Formula & Case & Method & Remark & Result \\
\hline
reaction Rh(C2H4)2(Cp)* → Rh(cyclo[CCHCHCHCH])(C2H4)2* + H* on Rh(111) precovered with 7.6 CO per nm² & cell cross-section 1.57 nm^2 & r2SCAN+rVV10//rev-vdW-DF2 & the same calculation in rev-vdW-DF2 missed its lab check on clean surfaces' barriers; any barrier to entering the layer is left out; the slab's lower magnetic state isn't used & TS energy vs. gas-phase reactant -1.64 eV \\
amorphous multicomponent oxide with In, Ga and Zn cations in a mole ratio of 4:1:1 & O atom (of a hydroxyl; neighbours In at 2.28 Å (which has 6 O), In at 2.41 Å (6 O), In at 2.48 Å (6 O); H at 0.965 Å; 0.97 Å from the defect) at interstitial H (charge +1; as a hydroxyl; nearest metals In at 2.7 Å, Zn at 2.7 Å, Zn at 2.8 Å, In at 2.8 Å and In at 2.9 Å), 1 eV broadening applied, energy calibrant: measured ZnO peak & LAK with a full core hole on r2SCAN geometries & not checked against measurements; a learned potential made the glass & σ_peak (O K-edge absorption, 1st of 2 peaks) 1.24 Mb; O K-edge XANES peak height (absolute cross section, 2nd of 2 peaks) 1.18 Mb \\
surface step Al(N(CH3)2)(EtCp)* → Al(N(CH3)2)* + EtCp* on the Al/Co-terminated CoAl(110) surface & - & harmonic transition-state theory on r2SCAN+rVV10//rev-vdW-DF2 & the same calculation in rev-vdW-DF2 missed its lab check on barriers; an adsorbate's ring lies on the surface, and has nearly left its metal; the program warned about an electronic state; the slab's lower magnetic state isn't used & log10 of the forward rate coefficient in s⁻¹ at 200 °C 7.6; log10 of the forward rate coefficient in s⁻¹ at 300 °C 8.8; log10 of the forward rate coefficient in s⁻¹ at 400 °C 9.6 \\
second intermediate in the aqueous cleavage of the Si-O bond of SiF3-OAl(OH)2(H2O) (a cluster model of a silicate of Al) by acid hydrolysis with H3O⁺ & 3 further explicit waters, etchant at 1 mol/L, associative path; at this point: adduct & B3LYP-D4/C-PCM & - & Si–O distance to the leaving group 1.791 angstrom \\